{"formula": "BrCa3H5", "sg": "Cmcm", "xc": "r2SCAN", "volume [Å³/atom]": 14.1}
{"formula": "Hf4CoAu", "sg": "P4/mmm", "xc": "r2SCAN", "volume [Å³/atom]": 19.0}
{"formula": "Cu6CoSnS8", "sg": "F-43m", "xc": "r2SCAN", "volume [Å³/atom]": 18.2}
{"formula": "AuMgSr2", "sg": "Amm2", "xc": "r2SCAN", "volume [Å³/atom]": 33.7}
{"formula": "CsLi2AcSb2", "sg": "P-3m1", "xc": "r²SCAN+rVV10", "volume [Å³/atom]": 33.4}
{"formula": "Ag4LaMg5", "sg": "P4/mmm", "xc": "r2SCAN", "volume [Å³/atom]": 20.4}
{"formula": "Mn2Pd2Pt", "sg": "Immm", "xc": "r2SCAN", "volume [Å³/atom]": 14.8}
{"formula": "Sc2Se6Tl2Zr", "sg": "C2/m", "xc": "r²SCAN+rVV10", "volume [Å³/atom]": 27.4}
{"formula": "AgPt9V2", "sg": "P4/mmm", "xc": "r2SCAN", "volume [Å³/atom]": 15.0}
{"formula": "AuLa2Pd2", "sg": "P4/mbm", "xc": "r2SCAN", "volume [Å³/atom]": 23.7}
{"formula": "N5NpSr5", "sg": "C2", "xc": "r2SCAN", "volume [Å³/atom]": 19.4}
{"formula": "Ca2Rh9Y", "sg": "R-3m", "xc": "r2SCAN", "volume [Å³/atom]": 17.1}